Computed values

1. Si: silicon with 1 Pt and 3 H added, in charge state +1, structure 5f8b08: PBEsol energy relative to the starting structure -0.23 eV